rMS-RPBEl run on NiCdF6 (R-3) finished: computed band gap = 2.13 eV